First-principles data

formula & space group & system & functional & result & measured \\
\hline
H8TiN2F6 & P-3m1 & at 3 GPa & r²SCAN+D3(BJ) & E_onset (α = 10 μm⁻¹) 5.613 eV; power reflection coefficient at 589 nm 5.724 %; 589 nm refractive index 1.629; absorption index k at 589 nm 0.000; 193 nm refractive index 1.594; absorption index k at 193 nm 1.120 & - \\
γ-tellurium(IV) oxide & - & under uniaxial strain of -1% in the [001] direction & DSH+SOC & E_onset (α = 10 μm⁻¹) 5.536 eV; power reflection coefficient at 589 nm 11.93 %; 589 nm refractive index 2.056; absorption index k at 589 nm 0.000; 193 nm refractive index 2.693; absorption index k at 193 nm 0.964 & unstrained TeO2 (phase not stated): refractive index 2.279 (linear index) \\
Cs4BiSbO5 & Cm & - & DFT-PBEsol & E_onset (α = 10 μm⁻¹) 2.904 eV; power reflection coefficient at 589 nm 13.17 %; 589 nm refractive index 2.139; absorption index k at 589 nm 0.000; 193 nm refractive index 1.987; absorption index k at 193 nm 0.834 & - \\
Lu2S3 (lutetium sesquisulfide) & R-3m & with the lattice vectors of Sc2S3 & HSE06+D3 & E_onset (α = 10 μm⁻¹) 3.584 eV; power reflection coefficient at 589 nm 19.36 %; 589 nm refractive index 2.572; absorption index k at 589 nm 0.000; 193 nm refractive index 2.259; absorption index k at 193 nm 1.581 & - \\
BeHg3S4 & P-43m & - & rSCAN & E_onset (α = 10 μm⁻¹) 2.350 eV; power reflection coefficient at 589 nm 26.35 %; 589 nm refractive index 3.061; absorption index k at 589 nm 0.362; 193 nm refractive index 2.295; absorption index k at 193 nm 1.476 & - \\
Cd3S2Se & P63mc & at 2 GPa & DFT-r2SCAN & E_onset (α = 10 μm⁻¹) 3.155 eV; power reflection coefficient at 589 nm 19.40 %; 589 nm refractive index 2.558; absorption index k at 589 nm 0.187; 193 nm refractive index 2.316; absorption index k at 193 nm 1.362 & - \\
Sr2SH2 & P-3m1 & +2.25% shear strain between [1-100] and [0001] & DFT-PBEsol & E_onset (α = 10 μm⁻¹) 3.091 eV; power reflection coefficient at 589 nm 15.51 %; 589 nm refractive index 2.300; absorption index k at 589 nm 0.000; 193 nm refractive index 2.103; absorption index k at 193 nm 1.447 & - \\
PbMg2Cl6 & P-31m & [1-100], [11-20] shear strain component = +1.12% & DFT-PBEsol & E_onset (α = 10 μm⁻¹) 4.199 eV; power reflection coefficient at 589 nm 12.25 %; 589 nm refractive index 2.077; absorption index k at 589 nm 0.000; 193 nm refractive index 1.302; absorption index k at 193 nm 0.768 & - \\
HSbSe2 & C2/m & - & r²SCAN+D3(BJ) & E_onset (α = 10 μm⁻¹) 2.163 eV; power reflection coefficient at 589 nm 37.29 %; 589 nm refractive index 4.090; absorption index k at 589 nm 0.422; 193 nm refractive index 0.923; absorption index k at 193 nm 1.868 & - \\
Pb5GeO8 & P-1 & - & PBE0 & E_onset (α = 10 μm⁻¹) 4.226 eV; power reflection coefficient at 589 nm 15.98 %; 589 nm refractive index 2.332; absorption index k at 589 nm 0.000; 193 nm refractive index 2.152; absorption index k at 193 nm 1.586 & - \\
NaYSSe & R3m & - & DFT-HSE06 & E_onset (α = 10 μm⁻¹) 3.948 eV; power reflection coefficient at 589 nm 16.36 %; 589 nm refractive index 2.359; absorption index k at 589 nm 0.000; 193 nm refractive index 2.595; absorption index k at 193 nm 1.149 & - \\
Pb2SnTi3O9 & Cmmm & - & DFT-HSE06 & E_onset (α = 10 μm⁻¹) 3.739 eV; power reflection coefficient at 589 nm 22.33 %; 589 nm refractive index 2.792; absorption index k at 589 nm 0.000; 193 nm refractive index 2.511; absorption index k at 193 nm 1.810 & - \\
BaCaAl4O8 & Pm & (100) in-plane biaxial strain of -2.25%, no out-of-plane cell relaxation & DFT-PBEsol & E_onset (α = 10 μm⁻¹) 5.511 eV; power reflection coefficient at 589 nm 9.975 %; 589 nm refractive index 1.923; absorption index k at 589 nm 0.000; 193 nm refractive index 2.258; absorption index k at 193 nm 0.335 & - \\
orthorhombic perovskite scandium orthoaluminate & - & - & DFT-HSE06 & E_onset (α = 10 μm⁻¹) 7.068 eV; power reflection coefficient at 589 nm 10.24 %; 589 nm refractive index 1.941; absorption index k at 589 nm 0.000; 193 nm refractive index 2.408; absorption index k at 193 nm 0.000 & - \\
Th4N2Sb2SO & C222 & - & DFT-HSE06 & E_onset (α = 10 μm⁻¹) 1.382 eV; power reflection coefficient at 589 nm 34.32 %; 589 nm refractive index 3.658; absorption index k at 589 nm 0.762; 193 nm refractive index 1.681; absorption index k at 193 nm 1.892 & - \\
InNbF8 & Amm2 & - & DD-RSH-CAM & E_onset (α = 10 μm⁻¹) 10.43 eV; power reflection coefficient at 589 nm 3.847 %; 589 nm refractive index 1.488; absorption index k at 589 nm 0.000; 193 nm refractive index 1.562; absorption index k at 193 nm 0.000 & - \\
cubic antiperovskite Ca3GeO & Pm-3m & +3% biaxial strain parallel to (001) & DFT-HSE06 & E_onset (α = 10 μm⁻¹) 1.612 eV; power reflection coefficient at 589 nm 35.65 %; 589 nm refractive index 3.563; absorption index k at 589 nm 1.152; 193 nm refractive index 0.843; absorption index k at 193 nm 1.310 & - \\
K2Al2Se3S & Pm & - & mBEEF & E_onset (α = 10 μm⁻¹) 4.547 eV; power reflection coefficient at 589 nm 11.07 %; 589 nm refractive index 1.998; absorption index k at 589 nm 0.000; 193 nm refractive index 2.671; absorption index k at 193 nm 1.207 & - \\
AgAlO2 (silver aluminium oxide) & Pna21 & (001) in-plane biaxial strain of +1%, no out-of-plane cell relaxation & DFT-HSE06 & E_onset (α = 10 μm⁻¹) 4.953 eV; power reflection coefficient at 589 nm 9.320 %; 589 nm refractive index 1.879; absorption index k at 589 nm 0.000; 193 nm refractive index 2.074; absorption index k at 193 nm 0.517 & - \\
MgHg2Zn3Se6 & Pmm2 & - & GW (G0W0 from r²SCAN) & E_onset (α = 10 μm⁻¹) 2.782 eV; power reflection coefficient at 589 nm 23.57 %; 589 nm refractive index 2.838; absorption index k at 589 nm 0.348; 193 nm refractive index 2.509; absorption index k at 193 nm 1.859 & - \\
InGa4AlP6 & Pmm2 & - & DFT-PBEsol & E_onset (α = 10 μm⁻¹) 2.432 eV; power reflection coefficient at 589 nm 35.71 %; 589 nm refractive index 3.961; absorption index k at 589 nm 0.180; 193 nm refractive index 1.203; absorption index k at 193 nm 2.834 & - \\
MgGa2SnN4 & Amm2 & - & DFT-HSE06 & E_onset (α = 10 μm⁻¹) 3.648 eV; 193 nm refractive index 2.831; absorption index k at 193 nm 0.685 & - \\
YCsO2 & P63/mmc & - & DFT-r2SCAN & E_onset (α = 10 μm⁻¹) 3.810 eV; power reflection coefficient at 589 nm 11.33 %; 589 nm refractive index 2.015; absorption index k at 589 nm 0.017; 193 nm refractive index 2.204; absorption index k at 193 nm 0.688 & - \\
CaH2 (calcium dihydride) & P42/mnm & - & DFT-HSE06 & E_onset (α = 10 μm⁻¹) 5.138 eV; power reflection coefficient at 589 nm 7.557 %; 589 nm refractive index 1.758; absorption index k at 589 nm 0.000; 193 nm refractive index 1.440; absorption index k at 193 nm 0.950 & - \\
YLuH2O2S2 & Pm & +2.4% biaxial strain parallel to (001) & SCAN & E_onset (α = 10 μm⁻¹) 4.012 eV; power reflection coefficient at 589 nm 15.53 %; 589 nm refractive index 2.301; absorption index k at 589 nm 0.000; absorption index k at 193 nm 1.294 & - \\
ordered Sc0.25Al0.75N & Amm2 & C2 site ordering & revTPSS & E_onset (α = 10 μm⁻¹) 3.977 eV; power reflection coefficient at 589 nm 17.88 %; 589 nm refractive index 2.465; absorption index k at 589 nm 0.000; 193 nm refractive index 2.312; absorption index k at 193 nm 1.375 & - \\
Zr2HfS2Se4 & P3m1 & - & PBEsol0 & E_onset (α = 10 μm⁻¹) 2.658 eV; power reflection coefficient at 589 nm 28.81 %; 589 nm refractive index 3.317; absorption index k at 589 nm 0.000; 193 nm refractive index 2.603; absorption index k at 193 nm 1.749 & - \\
Cs2CdAsH & P21/m & - & DFT-PBEsol & E_onset (α = 10 μm⁻¹) 1.743 eV; power reflection coefficient at 589 nm 32.04 %; 589 nm refractive index 3.258; absorption index k at 589 nm 1.023; 193 nm refractive index 1.168; absorption index k at 193 nm 1.132 & - \\
Ca2Si3O8 & C2/m & +1% biaxial strain parallel to (001) & DFT-r2SCAN & E_onset (α = 10 μm⁻¹) 6.751 eV; power reflection coefficient at 589 nm 7.704 %; 589 nm refractive index 1.768; absorption index k at 589 nm 0.000; 193 nm refractive index 2.055; absorption index k at 193 nm 0.104 & - \\
NaCoRhF6 & P312 & - & DFT-PBEsol & E_onset (α = 10 μm⁻¹) 5.314 eV; power reflection coefficient at 589 nm 6.660 %; 589 nm refractive index 1.658; absorption index k at 589 nm 0.201; 193 nm refractive index 1.869; absorption index k at 193 nm 0.914 & - \\
Mg2LaTaO6 & R-3 & under 10 GPa pressure & rMS-RPBEl & E_onset (α = 10 μm⁻¹) 4.779 eV; power reflection coefficient at 589 nm 12.84 %; 589 nm refractive index 2.116; absorption index k at 589 nm 0.000; 193 nm refractive index 2.153; absorption index k at 193 nm 0.968 & - \\
Pd3ZnO6 & Cmmm & - & DFT-r2SCAN & E_onset (α = 10 μm⁻¹) 1.499 eV; power reflection coefficient at 589 nm 45.46 %; 589 nm refractive index 4.063; absorption index k at 589 nm 2.040; 193 nm refractive index 1.508; absorption index k at 193 nm 1.626 & - \\